Calculated properties

Task: estimate the DFT (r2SCAN) result for orthorhombic CaMg$_{4}$PdAl (space group Cmcm).
Answer: incompressibility 50 GPa

Q: What does r²SCAN+rVV10, for the best-conducting or the mean polarisation give for tetragonal GaBi (space group P4/nmm) (remark: above a zero of ε1 at 0.81 eV that is too damped to count)?
A: The lowest plasmon excitation energy (polarization-averaged or polarized along the best-conducting direction) is 13.75 eV.